Relaxed structures from a DFT study of interstitial Be at the As core of the 90° Shockley partial in GaAs (F-43m)

They can include metastable forms and reference structures, such as a clean host or a free molecule. Learned potentials proposed many of the starting structures, and made any amorphous part.

The defect in the dipole's cell (As288BeGa288, charge +2), relaxed in r2SCAN:
577
Lattice="19.6274 -19.6999 0.0151 21.968 19.6999 -0.0305 0 0 16.0337" pbc="T T T"
Ga 22.729 -15.998 0.009
As 22.626 -13.541 0.007
Ga 18.014 -12.703 0.014
As 10.983 -10.223 0.018
As 17.974 -10.247 0.006
Ga 20.299 -9.433 0.006
As 20.326 -6.975 0.006
As 27.2 -6.994 0
Ga 22.644 -6.156 0.003
Ga 29.503 -6.21 0.019
Ga 8.592 -6.106 0.014
As 8.504 -3.654 0.017
As 22.762 -3.695 0.001
As 29.556 -3.746 0.012
Ga 3.808 -2.864 0.013
Ga 18.194 -2.866 0
As 18.534 -0.423 0.001
Ga 1.108 0.414 0.02
As 21.14 2.87 -0.004
As 14.36 2.999 -0.009
Ga 30.563 3.562 0.008
Ga 23.466 3.707 -0.008
Ga 37.783 3.703 -0.018
Ga 16.641 3.75 0
As 16.709 6.185 0.006
As 23.573 6.162 -0.002
Ga 18.999 6.991 -0.002
Ga 25.889 6.991 -0.001
As 12.132 9.407 -0.012
As 19.019 9.437 0.003
As 25.935 9.444 -0.002
Ga 14.426 10.2 0.026
Ga 21.312 10.266 -0.007
Ga 28.25 10.277 0.007
As 21.277 12.72 -0.01
As 28.244 12.734 -0.005
Ga 16.685 13.459 -0.008
Ga 23.577 13.547 -0.013
As 23.472 16 -0.022
Ga 18.852 16.791 -0.021
As 3.448 -0.415 0.077
Ga 7.909 0.398 0.058
As 30.626 6.083 0.061
As 14.402 12.642 0.068
Ga 31.858 -3.009 0.222
Ga 13.889 0.617 0.269
As 32.435 -0.595 0.736
Ga 11.645 0.609 1.302
As 34.729 -0.612 1.748
Ga 12.185 -6.04 1.942
As 12.244 -3.563 1.852
As 28.761 -0.486 1.945
Ga 24.32 0.419 1.931
As 10.971 2.929 1.895
Ga 8.705 7.005 1.945
As 16.992 -16.82 2.009
Ga 19.3 -15.986 2.014
As 19.174 -13.535 2.011
As 26.047 -13.509 1.988
Ga 14.561 -12.698 2.02
Ga 21.485 -12.715 2.009
As 21.443 -10.261 2.007
As 28.306 -10.262 1.989
As 14.462 -10.239 2.008
Ga 30.615 -9.515 2.002
Ga 9.817 -9.363 2.026
Ga 16.82 -9.425 2.014
Ga 23.746 -9.437 2.007
As 30.604 -7.084 2.009
As 16.842 -6.961 2.019
As 23.768 -6.985 2.006
As 9.829 -6.883 2.016
Ga 19.183 -6.152 2.012
Ga 26.072 -6.184 2.002
As 5.024 -3.666 2.026
As 19.306 -3.692 2.017
As 26.157 -3.725 2
Ga 28.46 -2.957 2.015
Ga 35.108 -3.039 2.008
Ga 21.643 -2.861 2.002
Ga 14.689 -2.805 1.979
As 21.969 -0.411 1.984
Ga 17.501 0.412 2.031
Ga 39.279 0.424 1.971
As 4.24 2.87 1.999
As 17.717 2.869 2.004
As 24.631 2.869 1.987
Ga 34.244 3.525 1.989
Ga 20.017 3.699 2.004
Ga 26.995 3.66 1.994
Ga 6.496 3.751 1.96
Ga 13.213 3.817 1.968
As 34.031 6.045 1.993
As 27.058 6.13 2
As 13.27 6.236 2.002
As 20.123 6.153 2.003
Ga 15.572 6.982 2.01
Ga 22.425 6.991 2.002
Ga 29.357 6.998 2.039
As 15.578 9.418 2.026
As 22.464 9.447 2.001
As 29.461 9.461 2.014
Ga 17.866 10.238 2.008
Ga 24.771 10.281 2.001
As 17.829 12.686 2.007
As 24.756 12.737 1.995
Ga 20.113 13.521 1.996
Ga 27.071 13.578 2.001
As 20.005 15.974 1.984
Ga 22.285 16.814 1.981
As 21.962 19.271 1.985
Ga 32.888 -6.309 2.112
Ga 7.345 -2.788 2.064
As 15.212 -0.397 2.06
Ga 4.649 0.423 2.065
As 31.756 2.842 2.106
Be 31.7 5.306 2.095
As 32.855 -3.87 2.234
As 7.032 -0.338 2.203
Ga 30.998 0.34 2.473
As 11.757 -0.36 3.633
Ga 11.195 -2.746 3.913
As 38.084 -0.434 3.915
Ga 27.628 0.379 3.912
Ga 35.708 0.397 3.882
Ga 9.86 3.798 3.924
As 9.847 6.229 3.942
As 20.444 -16.825 4.018
Ga 22.738 -15.996 4.021
As 15.677 -13.55 4.027
As 22.621 -13.546 4.014
Ga 18.015 -12.712 4.011
Ga 24.914 -12.725 4.007
As 17.976 -10.257 4.015
As 24.867 -10.279 4.008
As 10.981 -10.23 4.026
Ga 27.162 -9.484 3.998
Ga 13.319 -9.368 4.018
Ga 20.3 -9.44 4.011
As 20.329 -6.984 4.011
As 27.158 -7.049 4.006
As 13.326 -6.888 3.984
Ga 29.466 -6.343 4.013
Ga 22.642 -6.158 4.008
Ga 15.689 -6.102 4.023
Ga 8.671 -5.99 4.029
As 29.459 -3.922 4.004
As 36.237 -3.77 4.032
As 22.756 -3.702 4.004
As 15.781 -3.639 4.03
As 8.7 -3.489 4.031
Ga 3.783 -2.876 4.019
Ga 25.067 -2.886 4.002
Ga 18.164 -2.847 4.018
As 3.445 -0.422 4.018
As 25.332 -0.429 3.976
Ga 1.129 0.42 3.995
Ga 14.055 0.397 4.048
Ga 20.871 0.42 4.023
As 28.13 2.814 4.023
As 35.435 2.847 4.01
As 14.286 2.869 3.956
As 21.154 2.871 4.003
As 7.575 2.995 3.989
Ga 16.579 3.683 4.002
Ga 23.48 3.703 3.997
Ga 37.777 3.69 3.978
As 16.679 6.137 4.012
As 23.587 6.165 4
Ga 12.136 7.012 4.003
Ga 18.975 6.961 4.007
Ga 25.903 7.003 4.004
As 12.127 9.44 4.01
As 19.006 9.412 4.007
As 25.959 9.466 4
Ga 14.435 10.191 4.038
Ga 21.3 10.252 4.006
Ga 28.279 10.319 4.011
As 21.268 12.706 4.001
As 28.303 12.795 3.999
Ga 16.685 13.477 4.019
Ga 23.566 13.535 3.997
As 23.454 15.987 3.988
Ga 18.853 16.811 3.981
As 18.524 -0.405 4.075
As 30.608 6.064 4.054
Ga 32.973 7.001 4.077
As 14.419 12.624 4.078
Ga 31.67 -3.056 4.234
Ga 30.541 3.532 4.195
Ga 8.072 0.607 4.289
As 31.145 -0.637 4.79
Ga 10.31 0.598 5.328
As 28.842 -0.626 5.773
As 34.782 -0.485 5.929
Ga 39.257 0.415 5.931
As 10.942 2.92 5.906
As 16.966 -16.827 6.02
Ga 19.282 -15.997 6.02
As 19.161 -13.542 6.022
As 26.045 -13.507 6.025
Ga 14.525 -12.683 6.03
Ga 21.474 -12.723 6.019
As 21.434 -10.269 6.018
As 28.308 -10.264 6.002
As 14.492 -10.224 6.012
Ga 30.609 -9.491 6.03
Ga 9.822 -9.373 6.044
Ga 16.83 -9.414 6.018
Ga 23.737 -9.447 6.01
As 30.601 -7.059 6.04
As 16.859 -6.959 6.011
As 23.755 -6.997 6.014
As 9.829 -6.891 6.029
Ga 26.059 -6.211 6.012
Ga 19.194 -6.15 6.014
Ga 12.18 -6.041 6.011
As 26.124 -3.762 6.013
As 4.999 -3.697 6.015
As 19.317 -3.696 6.01
As 12.231 -3.559 6.006
Ga 28.421 -3.037 5.99
Ga 35.081 -2.953 6.02
Ga 21.652 -2.866 6.011
Ga 7.305 -2.808 6.015
As 21.984 -0.418 6.019
Ga 24.298 0.433 6.002
As 4.236 2.875 6.013
As 17.695 2.865 6.012
As 24.617 2.88 6.008
Ga 13.232 3.71 5.97
Ga 20.01 3.687 6.005
Ga 26.967 3.689 6.013
Ga 34.249 3.687 6.04
Ga 6.502 3.753 6.019
As 20.119 6.146 6.01
As 34.171 6.148 6.036
As 13.256 6.159 5.991
As 27.062 6.153 6.006
Ga 8.71 6.996 5.963
Ga 15.552 6.956 6.018
Ga 22.425 6.979 6.006
As 15.571 9.399 6.038
As 22.463 9.435 6.007
As 29.459 9.468 6.015
Ga 17.863 10.218 6.012
Ga 24.771 10.265 6.008
As 17.836 12.665 6.01
As 24.747 12.72 6
Ga 20.112 13.527 6.003
Ga 27.059 13.552 5.998
As 20.005 15.985 5.991
Ga 22.287 16.824 5.99
As 21.978 19.284 5.965
Ga 32.894 -6.295 6.091
Ga 14.645 -2.776 6.057
As 6.75 -0.401 6.095
Ga 4.471 0.413 6.055
Ga 17.325 0.421 6.072
Ga 29.367 7.013 6.12
As 32.865 -3.854 6.172
As 14.933 -0.329 6.198
As 31.926 2.816 6.173
Ga 32.564 0.428 6.474
As 10.199 -0.387 7.638
Ga 10.816 -2.77 7.914
As 25.499 -0.426 7.941
Ga 27.883 0.409 7.906
Ga 35.935 0.384 7.885
Ga 9.875 3.767 7.926
As 20.434 -16.827 8.027
Ga 22.728 -15.998 8.027
As 15.686 -13.529 8.031
As 22.624 -13.541 8.023
Ga 18.012 -12.704 8.029
Ga 24.908 -12.683 8.016
As 10.985 -10.24 8.042
As 17.975 -10.247 8.026
As 24.879 -10.239 8.017
Ga 13.322 -9.4 8.02
Ga 20.298 -9.432 8.023
Ga 27.184 -9.444 8.006
As 20.327 -6.975 8.023
As 27.2 -6.995 8.017
As 13.359 -6.934 7.991
Ga 22.644 -6.155 8.02
Ga 29.502 -6.211 8.037
Ga 8.593 -6.107 8.036
Ga 15.71 -6.132 8.018
As 36.228 -3.798 8.006
As 8.504 -3.655 8.034
As 15.834 -3.679 8.012
As 22.763 -3.695 8.018
As 29.559 -3.75 8.031
Ga 3.809 -2.865 8.032
Ga 18.193 -2.866 8.018
Ga 25.08 -2.871 8.012
As 18.534 -0.422 8.018
As 38.228 -0.438 7.967
Ga 1.107 0.414 8.039
Ga 20.851 0.422 8.002
As 35.449 2.825 8.021
As 7.631 2.877 7.999
As 21.141 2.871 8.012
As 28.177 2.851 7.988
As 14.361 2.999 8.007
Ga 23.467 3.708 8.011
Ga 37.764 3.713 8.004
Ga 16.641 3.751 8.017
As 30.61 6.101 8.048
As 9.841 6.201 7.962
As 16.709 6.186 8.023
As 23.58 6.162 8.013
Ga 12.138 6.974 7.993
Ga 19.001 6.991 8.016
Ga 25.901 6.985 8.025
Ga 32.942 6.979 8.028
As 12.132 9.406 8.004
As 19.019 9.437 8.02
As 25.941 9.441 8.014
Ga 14.425 10.201 8.042
Ga 21.313 10.266 8.012
Ga 28.26 10.269 8.033
As 21.277 12.719 8.008
As 28.246 12.729 8.009
Ga 16.685 13.458 8.008
Ga 23.577 13.546 8.006
As 23.472 16 7.996
Ga 18.849 16.795 7.997
As 3.447 -0.416 8.095
Ga 7.909 0.398 8.075
Ga 30.567 3.611 8.109
As 14.401 12.643 8.084
Ga 31.867 -3.025 8.234
Ga 13.889 0.618 8.286
As 32.429 -0.634 8.748
Ga 11.645 0.609 9.319
As 34.724 -0.62 9.759
As 12.243 -3.562 9.868
As 10.971 2.929 9.912
As 16.985 -16.816 10.026
Ga 19.294 -15.984 10.031
As 19.175 -13.533 10.028
As 26.045 -13.509 10.005
Ga 14.479 -12.732 10.032
Ga 21.483 -12.715 10.026
As 14.473 -10.255 10.026
As 21.443 -10.261 10.024
As 28.305 -10.263 10.006
Ga 30.614 -9.516 10.018
Ga 9.815 -9.371 10.046
Ga 16.811 -9.425 10.031
Ga 23.746 -9.436 10.024
As 30.604 -7.087 10.025
As 16.845 -6.96 10.036
As 23.769 -6.984 10.023
As 9.83 -6.887 10.033
Ga 26.073 -6.182 10.019
Ga 19.183 -6.15 10.029
Ga 12.182 -6.039 9.96
As 5.025 -3.67 10.043
As 19.307 -3.691 10.034
As 26.164 -3.723 10.016
Ga 35.105 -3.042 10.026
Ga 21.643 -2.86 10.019
Ga 28.465 -2.943 10.031
Ga 14.688 -2.804 9.996
As 28.789 -0.482 9.966
As 21.969 -0.411 10.001
Ga 17.501 0.413 10.048
Ga 24.32 0.423 9.95
Ga 39.274 0.43 9.989
As 4.24 2.87 10.015
As 17.717 2.869 10.021
As 24.631 2.871 10.004
Ga 34.155 3.578 10.02
Ga 20.018 3.699 10.02
Ga 26.994 3.671 10.015
Ga 6.495 3.751 9.977
Ga 13.213 3.818 9.985
As 27.084 6.14 10.017
As 34.105 6.078 10.011
As 13.27 6.236 10.018
As 20.128 6.154 10.02
Ga 8.704 7.005 9.962
Ga 15.572 6.984 10.027
Ga 22.432 6.99 10.019
As 15.577 9.421 10.043
As 22.468 9.446 10.018
As 29.463 9.439 10.03
Ga 17.866 10.238 10.025
Ga 24.777 10.277 10.018
As 17.828 12.686 10.024
As 24.758 12.735 10.012
Ga 20.111 13.522 10.013
Ga 27.075 13.572 10.018
As 20.003 15.976 10.001
Ga 22.282 16.816 9.998
As 21.957 19.272 10.002
Ga 32.887 -6.311 10.132
Ga 7.345 -2.789 10.081
As 15.212 -0.396 10.077
Ga 4.649 0.423 10.082
As 31.708 2.771 10.148
Ga 29.421 6.959 10.057
As 7.031 -0.338 10.22
As 32.854 -3.877 10.256
Ga 31.028 0.393 10.469
As 11.757 -0.359 11.65
Ga 11.195 -2.745 11.929
As 38.075 -0.431 11.931
Ga 27.638 0.395 11.916
Ga 35.696 0.409 11.893
Ga 9.86 3.798 11.941
As 20.443 -16.825 12.032
Ga 22.737 -15.996 12.037
As 15.683 -13.54 12.027
As 22.619 -13.546 12.032
Ga 18.01 -12.713 12.029
Ga 24.912 -12.725 12.025
As 10.986 -10.25 12.038
As 17.977 -10.257 12.028
As 24.866 -10.279 12.025
Ga 27.162 -9.485 12.015
Ga 13.313 -9.371 12.016
Ga 20.299 -9.439 12.027
As 20.33 -6.983 12.027
As 27.157 -7.05 12.023
As 13.328 -6.889 11.998
Ga 29.465 -6.343 12.029
Ga 22.643 -6.157 12.024
Ga 15.688 -6.102 12.036
Ga 8.672 -5.99 12.042
As 29.459 -3.925 12.018
As 36.235 -3.771 12.049
As 22.759 -3.701 12.02
As 15.781 -3.638 12.046
As 8.701 -3.488 12.048
Ga 3.783 -2.877 12.035
Ga 25.071 -2.882 12.015
Ga 18.164 -2.846 12.034
As 3.444 -0.423 12.034
As 25.342 -0.426 11.989
Ga 1.129 0.42 12.011
Ga 20.87 0.42 12.039
As 28.142 2.823 12.035
As 14.286 2.869 11.973
As 21.153 2.872 12.021
As 35.421 2.856 12.001
As 7.575 2.996 12.005
Ga 16.58 3.683 12.018
Ga 23.48 3.703 12.011
Ga 37.763 3.702 11.991
As 16.68 6.138 12.028
As 9.846 6.229 11.958
As 23.593 6.164 12.019
Ga 12.136 7.012 12.02
Ga 18.977 6.961 12.022
Ga 25.915 6.998 12.013
Ga 32.944 6.965 12.013
As 12.127 9.44 12.027
As 19.007 9.413 12.024
As 25.964 9.463 12.018
Ga 21.301 10.251 12.021
Ga 28.289 10.312 12.019
As 21.268 12.706 12.016
As 28.306 12.791 12.017
Ga 16.685 13.476 12.036
Ga 23.567 13.534 12.012
As 23.454 15.987 12.003
Ga 18.85 16.814 11.997
As 18.524 -0.404 12.092
Ga 14.056 0.397 12.064
Ga 30.55 3.606 12.129
As 30.605 6.094 12.088
Ga 14.434 10.192 12.057
As 14.418 12.624 12.099
Ga 31.668 -3.052 12.258
Ga 8.072 0.607 12.305
As 31.149 -0.645 12.784
Ga 10.31 0.598 13.344
As 28.846 -0.63 13.773
As 34.779 -0.484 13.944
Ga 39.255 0.415 13.943
As 10.942 2.92 13.923
As 16.968 -16.826 14.025
Ga 19.283 -15.997 14.035
As 19.16 -13.542 14.039
As 26.045 -13.507 14.042
Ga 14.524 -12.684 14.023
Ga 21.474 -12.723 14.038
As 21.434 -10.269 14.035
As 28.309 -10.264 14.019
As 14.493 -10.224 14.016
Ga 30.609 -9.49 14.048
Ga 9.823 -9.373 14.032
Ga 16.83 -9.414 14.029
Ga 23.737 -9.448 14.027
As 16.859 -6.959 14.025
As 23.755 -6.998 14.03
As 9.829 -6.891 14.044
Ga 26.059 -6.211 14.028
Ga 19.195 -6.149 14.029
Ga 12.179 -6.041 14.021
As 26.124 -3.763 14.027
As 4.999 -3.697 14.031
As 19.318 -3.695 14.025
As 12.231 -3.559 14.022
Ga 28.42 -3.037 14.001
Ga 35.078 -2.954 14.035
Ga 21.652 -2.866 14.026
Ga 7.306 -2.808 14.03
As 21.985 -0.418 14.034
Ga 24.3 0.433 14.012
As 4.236 2.875 14.029
As 17.695 2.865 14.029
As 24.616 2.88 14.025
Ga 13.232 3.71 13.987
Ga 20.01 3.687 14.021
Ga 26.965 3.69 14.006
Ga 34.247 3.689 14.035
Ga 6.502 3.753 14.035
As 20.12 6.146 14.026
As 13.256 6.159 14.008
As 27.062 6.154 14.037
As 34.171 6.15 14.002
Ga 8.71 6.996 13.98
Ga 15.552 6.955 14.034
Ga 22.425 6.979 14.02
Ga 29.368 7.015 13.995
As 22.463 9.435 14.023
As 29.458 9.471 14.045
Ga 17.863 10.218 14.029
Ga 24.771 10.265 14.018
As 17.836 12.665 14.027
As 24.747 12.72 14.015
Ga 20.113 13.526 14.018
Ga 27.059 13.552 14.012
As 20.006 15.985 14.005
Ga 22.287 16.825 14.006
As 21.977 19.284 13.981
As 30.602 -7.057 14.056
Ga 32.894 -6.291 14.113
Ga 14.645 -2.776 14.073
As 6.751 -0.401 14.112
Ga 4.471 0.413 14.071
Ga 17.325 0.421 14.088
As 31.923 2.817 14.129
As 15.571 9.398 14.055
As 32.861 -3.849 14.196
As 14.933 -0.329 14.215
Ga 32.554 0.432 14.464
As 10.2 -0.387 15.654
Ga 10.816 -2.771 15.929
Ga 27.887 0.397 15.898
Ga 35.941 0.369 15.897
Ga 9.875 3.767 15.942
As 20.435 -16.827 16.042
As 15.677 -13.537 16.033
Ga 24.91 -12.683 16.033
As 24.88 -10.239 16.033
Ga 13.327 -9.397 16.017
Ga 27.184 -9.444 16.023
As 13.358 -6.932 16.005
Ga 15.712 -6.133 16.032
As 36.228 -3.796 16.022
As 15.834 -3.68 16.029
Ga 25.08 -2.872 16.026
As 25.5 -0.426 15.954
As 38.235 -0.442 15.982
Ga 20.852 0.421 16.017
As 28.168 2.845 15.997
As 35.47 2.815 16.001
As 7.631 2.877 16.016
As 9.841 6.201 15.979
Ga 12.138 6.975 16.01
Ga 32.973 7.009 15.971
